Q: What does r2SCAN+rVV10 give for InGaS₂ (C2/c, #15)?
A: The K/μ is 2.06, the speed of sound (longitudinal) is 3.19 km/s, the shear wave velocity is 1.73 km/s, the mean acoustic wave velocity is 1.93 km/s, the Debye temperature θ_D is 200 K and the theoretical minimum κ_L is 0.45 W/mK.

Task: estimate the r2SCAN+rVV10 result for C24H14O4 (P-1).
Answer: K/μ 2.46, speed of sound (longitudinal) 3.78 km/s, shear wave velocity 1.94 km/s, mean acoustic wave velocity 2.18 km/s, Debye temperature θ_D 305 K and theoretical minimum κ_L 0.95 W/mK

Task: estimate the r²SCAN result for LaSc₅Al₄ (P4/mmm, #123) (remark: metallic, and in good metals electrons carry most of the heat).
Answer: K/μ 1.52, speed of sound (longitudinal) 5.69 km/s, shear wave velocity 3.37 km/s, mean acoustic wave velocity 3.73 km/s, Debye temperature θ_D 399 K and theoretical minimum κ_L 0.89 W/mK

Task: estimate the r²SCAN result for Zr₃AsP₂ (P6₃/mmc, #194) (remark: metallic, and in good metals electrons carry most of the heat).
Answer: K/μ 1.76, speed of sound (longitudinal) 6.37 km/s, shear wave velocity 3.62 km/s, mean acoustic wave velocity 4.03 km/s, Debye temperature θ_D 448 K and theoretical minimum κ_L 1.1 W/mK

Q: What does r²SCAN give for Tb₂OsB₆ (Pbam, #55) (remark: metallic, and in good metals electrons carry most of the heat)?
A: The K/μ is 1.10, the speed of sound (longitudinal) is 6.99 km/s, the shear wave velocity is 4.48 km/s, the mean acoustic wave velocity is 4.92 km/s, the Debye temperature θ_D is 663 K and the theoretical minimum κ_L is 1.8 W/mK.

Task: estimate the r²SCAN result for LiCdPO₄ (Pna2₁, #33).
Answer: K/μ 2.23, speed of sound (longitudinal) 5.34 km/s, shear wave velocity 2.83 km/s, mean acoustic wave velocity 3.16 km/s, Debye temperature θ_D 416 K and theoretical minimum κ_L 1.2 W/mK

Q: What does r²SCAN give for Rh₄Zn₃Si (R3̄m, #166) (remark: metallic, and in good metals electrons carry most of the heat)?
A: The K/μ is 2.29, the speed of sound (longitudinal) is 5.76 km/s, the shear wave velocity is 3.02 km/s, the mean acoustic wave velocity is 3.38 km/s, the Debye temperature θ_D is 428 K and the theoretical minimum κ_L is 1.2 W/mK.

Task: estimate the r2SCAN+rVV10 result for Ca₂Sb (I4/mmm, #139).
Answer: K/μ 1.29, speed of sound (longitudinal) 4.71 km/s, shear wave velocity 2.91 km/s, mean acoustic wave velocity 3.21 km/s, Debye temperature θ_D 303 K and theoretical minimum κ_L 0.59 W/mK